Simulation summary

- La2GaAlSi4 (space group Amm2): DFT-HSE06 (remark: doubtful) energy of mixing ΔE_mix (reference states: La2GaAl5 and La2GaSi5, both in space group Amm2) -8.821 meV per atom